{"formula": "PaRbSb2", "sg": "R-3m", "xc": "r2SCAN+rVV10", "density [g/cm³]": 6.23, "energy above competing phases [meV/atom]": 22, "cohesive energy [eV/atom]": 3.91}
{"formula": "AlGe14Si", "sg": "F-43m", "xc": "r2SCAN", "density [g/cm³]": 4.88, "energy above competing phases [meV/atom]": 30, "cohesive energy [eV/atom]": 3.88, "states at Fermi level [per eV per atom]": 0.20}